{"compound": "CaHfSi2O7", "space_group": "C2", "system": "at 300 K", "method": "r2SCAN", "cubic forces at classical thermal displacements percent of harmonic": 13, "four phonon percent of heat carrying phonons scattering": 21, "tunnelling percent of conductivity": 13}